{"compound": "gaseous Pt(NH2)(acac)", "system": "name: (acetylacetonato)(amido)platinum", "method": "G0W0@ωB97X-D3(BJ)//ωB97X-D3(BJ)", "remark": "not checked against measurements", "IE of occupied level 1, numbered from the top with degenerate levels merged [eV]": 8.1, "IE of occupied level 2, numbered from the top with degenerate levels merged [eV]": 8.3, "IE of occupied level 3, numbered from the top with degenerate levels merged [eV]": 8.7, "IE of occupied level 4, numbered from the top with degenerate levels merged [eV]": 9.6, "IE of occupied level 5, numbered from the top with degenerate levels merged [eV]": 9.7, "IE of occupied level 6, numbered from the top with degenerate levels merged [eV]": 11.3}
{"compound": "non-crystalline In–Ga–Zn oxide with [In]:[Ga]:[Zn] = 3:1:1", "system": "O atom (bonded to 2 In and 1 Zn; 2.79 Å from the defect) at an O vacancy holding two H (charge 0; as two H on metals; the missing O was bonded to 3 In and 1 Zn; nearest metals In at 2.1 Å, In at 2.1 Å, Zn at 2.3 Å, In at 2.5 Å and Zn at 2.9 Å)", "method": "r²SCAN", "remark": "such values missed their lab check; a learned potential made the glass", "¹⁷O quadrupolar coupling constant C_Q [MHz]": 4.61, "EFG asymmetry parameter η": 0.89}
{"compound": "reaction Rh(MeCp)(chd)* → Rh(chd)* + (MeCp)* on Rh(100)", "system": "chd: 1,3-cyclohexadiene", "method": "harmonic transition-state theory on optB88-vdW//rev-vdW-DF2", "remark": "the same calculation in rev-vdW-DF2 missed its lab check on barriers; the path may rise further; only an estimate, as no saddle converged", "300 °C reverse rate constant per site at unit coverages, log10(k/s⁻¹)": -14.1, "base-10 logarithm of the reactive sticking coefficient at 300 °C": 0.0}
{"compound": "the gas-phase dissociation Hf(OMe)4(thf) → Hf(OMe)4 + THF", "system": "thf: tetrahydrofuran", "method": "PBE0-D3(BJ)//ωB97X-D3(BJ)", "remark": "not checked against measurements", "bond dissociation energy (BDE) at 0 K [eV]": 0.47}
{"compound": "gaseous ZnCl", "system": "name: zinc monochloride", "method": "binary-encounter-Bethe (BEB) theory on G0W0 levels//ωB97X-D3(BJ)", "remark": "not checked against measurements", "peak position of the electron-impact ionization cross section [eV]": 71}
{"compound": "bare (110)-oriented tantalum surface", "system": "O atom (bonded to H and C, and to 2 Ta of the surface) of intact adsorbed iPrOH, coverage 0.81 per nm²", "method": "RPBE ΔSCF on r2SCAN+rVV10 geometries", "remark": "not checked against measurements; at best metastable, as a reacted form is lower", "core-level O 1s binding-energy shift (relative to O bonded to H and C in gaseous iPrOH, after adding the adsorbate-free surface's work function) [eV]": -0.16}
{"compound": "Ti-site co-substituted α-PbO2-type TiO2 (2 Mg + 4 Sb, 12-f.u. cell)", "system": "lowest arrangement found, stress-free, space group P1", "method": "r2SCAN+rVV10", "remark": "not checked against measurements; the α-PbO2-type cell's phonons weren't tested", "shortest lattice parameter [Å]": 4.580, "median cell edge length [Å]": 4.987, "largest of the lattice constants a, b and c [Å]": 5.583, "V_cell/Z [Å^3]": 31.88, "maximum displacement from an ideal lattice site [Å]": 0.15}
{"compound": "bare α-quartz SiO2(0001), closed by siloxane bridges", "system": "reaction Sn(NMe2)4 → Sn(NMe2)3* + NMe2* (dissociative adsorption), 1.44 nm² cell", "method": "ωB97M-V//r2SCAN+rVV10", "remark": "r2SCAN+rVV10 missed its lab check on barriers; another bond may react more easily; may be largely strain", "reverse activation barrier E_a(rev) [eV]": 0.03}
{"compound": "CH3OH* dissociation into CH3* and OH* on O-precovered Mo(110) (10.7 O/nm²)", "system": "1.12 nm² cell", "method": "optB88-vdW//rev-vdW-DF2", "remark": "the same calculation in rev-vdW-DF2 missed its lab check on clean surfaces' barriers; the layer has a lower arrangement that the search missed", "activation energy from the adsorbed reactant [eV]": 1.31, "E_a,rev (from separately adsorbed products) [eV]": 2.57, "transition-state energy relative to the gas-phase reactant [eV]": 0.22, "E_TS(covered) − E_TS(clean), both relative to the gas phase [eV]": 0.07}
{"compound": "vacancy-compensated Sr-doped Pca2₁ HfO2, Sr on 6.25% of cation sites and vacancies on 3.12% of O sites", "system": "(111) film at +2% biaxial strain, one quasi-random Hf30Sr2O62 cell, lowest unconstrained path found for polarization reversal in 32 formula units", "method": "r2SCAN+rVV10", "remark": "the polar phase is strongly distorted; the saddle is unconfirmed", "V‡ per cation site [Å^3]": 34.28, "calculated energy band gap (at the transition state) [eV]": 4.49}
{"compound": "N2O/Ir(111) precovered with hfac at a density of 1.9 nm⁻²", "system": "1.61 nm² cell, hfac: hexafluoroacetylacetonate", "method": "rev-vdW-DF2", "Bader charge on the adsorbate (net) [e]": -0.64, "adsorption-induced work function change [eV]": 0.08, "highest unscaled harmonic adsorbate frequency ω_max [cm-1]": 1532}
{"compound": "hydroxylated hexagonal La2O3(0001) with a surface OH concentration of 10.0 × 10¹⁴ cm⁻²", "system": "surface O atom (bonded to H and 2 La, and to Zr of the adsorbate; level with the adsorbate-free surface's top heavy atom) beside the adsorbed product of the step O-H* + O-Zr(NEtMe)3* → (O)2Zr(NEtMe)2* + HNEtMe (earlier: Zr(NEtMe)4 binds at O-H and loses NEtMe as HNEtMe), coverage 0.83 per nm²", "method": "r2SCAN+rVV10", "remark": "one of several forms of this termination; the surface is metastable, as it has a lower form; the product may have lower forms", "r(O-H) [Å]": 0.96, "shortest O–La bond length [Å]": 2.53, "longest O–La bond [Å]": 2.56, "d(O–Zr_ads) [Å]": 2.26}
{"compound": "gaseous PdMe2(PMe3)", "system": "name: dimethyl(trimethylphosphine)palladium", "method": "ωB97X-D3(BJ)", "shortest Pd–C bond length (central atom to ligand) [Å]": 2.011, "longest Pd(center)–C(ligand) distance [Å]": 2.030, "r(Pd-P) [Å]": 2.327, "C–Pd–C angle [deg]": 87, "narrowest C–Pd–P angle [deg]": 93, "maximum C-Pd-P angle [deg]": 180}
{"compound": "aqueous-phase hydrolysis of the Y-O linkage by water in the Y(OH)2(H2O)-OY(OH)2(H2O) cluster representing Y2O3", "system": "3 further explicit waters, in pure water, hydrolysis", "method": "PBE0-D3(BJ)/SMD//B3LYP-D4", "remark": "this method missed its lab check; the change with temperature is unreliable; the metal has fewer neighbors than in many solids, so may react far more easily than its film; the metal may hold too few waters; ωB97M-V's barriers on metals are below measured ones; forms with a further bridge, which can be much lower, were left out", "common logarithm of the transition-state theory (TST) rate per bond per second in pure water at 80 °C": 7.4, "common logarithm of the transition-state theory (TST) rate per bond per second in pure water at 160 °C": 8.2}
{"compound": "HfZrO4", "space_group": "Pc", "system": "Mg–La defect pair (Mg_Hf–La_Hf), polar orthorhombic phase, Hf and Zr in alternate (001) planes, charge 0, spin 1/2, about C1 symmetry, nucleus: Hf with 8 O at 2.04 to 2.58 Å, 2.58 Å from the atom with the most spin", "method": "DD-PBE0 on HSE06 geometries", "remark": "a lower, rearranged state exists; the isotropic part lacks core polarization", "A_iso(¹⁷⁷Hf) [MHz]": -10.5, "dipolar ¹⁷⁷Hf hyperfine coupling constant T (A∥ = a_iso + 2T) [MHz]": -0.46}
{"compound": "an O vacancy near the interface of amorphous La2O3 on amorphous HfO2", "system": "1.3 Å into the amorphous HfO2 from interface 1, at a site bonded to 3 Hf + 1 La", "method": "HSE", "remark": "one site in one model; a metastable level; the glass itself may hold the carrier; the defect moves or rebonds away from this site; a nearby site is lower; a lower state of another sort isn't counted; includes a wider rearrangement of the stack; a lower structure may be missing; this method missed its lab check", "ε(+2/+1) − E_VBM, a-La2O3 [eV]": 4.38, "energy from the +2/+1 transition level up to the amorphous La2O3 CBM [eV]": 0.34, "ε(+2/+1) − E_VBM, a-HfO2 [eV]": 5.06, "energy from the +2/+1 transition level up to the amorphous HfO2 CBM [eV]": 0.49}
{"compound": "aluminum segregated at the Mo(110)∥Ti(0001) coincidence interface", "system": "one solute atom per 1.05 nm², matched at 15:14 surface cells, rotated by 0.4°, Ti strained by 1.4% and -0.6%", "method": "GGA-PBEsol", "remark": "the same calculation in r2SCAN missed its lab check; an idealized interface, with no sites tried inside the Ti; the partner has distorted; a lower, rearranged form isn't counted; may depend strongly on the coverage", "Rice-Wang embrittlement energy per solute atom, signed negative for embrittlers and positive for cohesion enhancers, solute ending up on the Ti fracture surface [eV]": 1.30}
{"compound": "cubic diamond (C)", "system": "substitutional Te atom, charge +1, 1 unpaired electron, no free-carrier scattering, 1e20 defects/cm³", "method": "PBEsol (partly with r2SCAN force constants) + T-matrix and Boltzmann transport", "remark": "the same calculation in r2SCAN missed its lab check on dopants that give free carriers; leaves out scattering by the defect's spin or reorientation; from a small supercell, whose images affect the defect strongly", "LTC at 300 K with the defect modelled solely by its mass difference ΔM [W m⁻¹ K⁻¹]": 521, "phonon thermal conductivity at 300 K with defect-induced force-constant changes but no mass difference [W m⁻¹ K⁻¹]": 460}
{"compound": "bare (111)-oriented nickel surface", "system": "C atom (in C5MoO5; bonded to O and Mo; one of 2 alike) of reacted Mo(CO)6 (split into C5MoO5 (on Ni) and CO (on Ni)), coverage 1.20 per nm²", "method": "PBEsol ΔSCF on r2SCAN+rVV10 geometries", "remark": "not checked against measurements; other products may be lower", "C 1s core-level shift (work function of the adsorbate-free surface added) with respect to C bound to O and Mo in gaseous molybdenum hexacarbonyl [eV]": -2.51}
{"compound": "rutile TiO2", "space_group": "P42/mnm", "system": "Ru on Ti's site, charge +3, spin 1/2, about Cs symmetry, nucleus: Ti with 6 O at 1.88 to 2.14 Å, 3.68 Å from the atom with the most spin, mean of 4 alike", "method": "HSE", "remark": "hardly checked against measurements for such a metal", "isotropic HFCC of titanium-47 [MHz]": -1.81, "⁴⁷Ti anisotropic hyperfine coupling b (A∥ = a + 2b) [MHz]": -0.28}
{"compound": "HF2⁻ attack on a SiF3-OSiH3 cluster representing SiO2 with Si–O bond rupture in aqueous medium", "system": "2 further explicit waters, etchant at 1 mol/L, associative path", "method": "PBE0-D3(BJ)/SMD//B3LYP-D4", "remark": "this method missed its lab check", "ΔG(separated reactants → reactant complex) at 25 °C [kJ/mol]": 28.6, "Gibbs free energy at 25 °C of adduct intermediate Int1 referenced to the infinitely separated reactants [kJ/mol]": -14.6, "ΔG_TS2 (Si-F bond forming + H transfer, T = 25 °C, relative to the free reactants) [kJ/mol]": 5.2, "relative Gibbs energy of the adduct INT2 (25 °C, separated reactants as zero) [kJ/mol]": -1.7, "free energy at 25 °C of the third activated complex (2 hydrogen transfers) with the separated reactants taken as zero [kJ/mol]": 2.6, "Gibbs free energy of the third intermediate (adduct) relative to the separated reactants at 25 °C [kJ/mol]": -30.5}
{"compound": "stibnite Sb2S3", "system": "N-on-S substitution, on the 4c site with 3 Sb neighbours at a mean 2.75 Å, in the growth that favours it most, with chemical potentials relative to the elements of -1.03 eV for N and -0.53 eV for S", "method": "r2SCAN+rVV10 with HSE06 band edges", "remark": "not checked against measurements", "formation energy (charge +4, Fermi level at VBM) [eV]": 0.86, "formation energy (charge +3, Fermi level at VBM) [eV]": 1.51, "formation energy (charge +2, Fermi level at VBM) [eV]": 1.90, "formation energy (charge +1, Fermi level at VBM) [eV]": 2.76}
{"compound": "otherwise H-covered Si(001)-2×1, with its top layer of Ge", "system": "reaction Ga(C2H5)2* → GaH(C2H5)* + C2H4(g) (β-hydride elimination; the group's β H atom goes to the Ga atom that bore the alkyl) at the two atoms of one dimer (Ge-Ga(C2H5)2 and Ge-H), 2.36 nm² cell", "method": "transition-state theory on r2SCAN+rVV10", "remark": "not checked against measurements; the products lie above the transition state", "log10 of the barrier-crossing rate constant (k in s⁻¹) at 400 °C": 3.2, "log10 of the barrier-crossing rate constant (k in s⁻¹) at 600 °C": 5.3, "log10 of the barrier-crossing rate constant (k in s⁻¹) at 800 °C": 6.6, "log10 of the barrier-crossing rate constant (k in s⁻¹) at 1000 °C": 7.5}
{"compound": "Y at the Cu/β-Si3N4 coincidence phase boundary, (111) plane of Cu against (0001) plane of β-Si3N4", "system": "one solute atom per 0.50 nm², matched at 9:1 surface cells, rotated by 0°, Si3N4 strained by -0.3% and -0.3%", "method": "r²SCAN", "remark": "not checked against measurements; an idealized interface, with no sites tried inside the Si3N4; may not be fully relaxed; the conductor would break within itself first; the fracture surfaces are metastable; includes a transfer of charge that parted faces wouldn't have", "surface segregation energy, substitutional solute in bulk Cu to the Si3N4 fracture surface, negative if bound [eV]": -3.94}